According to r²SCAN+rVV10+SOC, hexagonal CdKP (P6₃/mmc) has a mean electron effective mass of 0.09 electron masses.
At the HSE level, TaWRu3 (Cmcm) shows a density of states within about 0.2 eV of the Fermi level of 0.352 states/eV per atom.
At the r²SCAN-L level, Cu7Ag (Fm-3m) shows a density of states within about 0.2 eV of the Fermi level of 0.312 states/eV per atom.
According to GGA-PBEsol, IrAuCu2 (R3m) has a lowest optical phonon at the zone centre (negative if imaginary) of 53.52 cm⁻¹.